Calculated properties

When gaseous NbO2(OH)⁻ (doublet, anion of: hydroxodioxoniobium) is calculated with ωB97X-D3(BJ), the shortest Nb-O distance (center to ligand) is 1.752 Å, the longest Nb-O distance (center to ligand) is 1.991 Å, the smallest O-Nb-O angle is 114 degrees and the largest O-Nb-O angle is 116 degrees.

We ran PBE0-D3(BJ) on gaseous [Nb(OH)5]2 and found that its shortest Nb-O distance (centre to ligand) is 1.876 Å, its longest Nb-O distance (centre to ligand) is 2.245 Å, its intrinsic atomic orbital charge on the central Nb is 1.89 e, its Bader charge on the central Nb is 2.94 e and its distance between the two central atoms is 3.458 Å.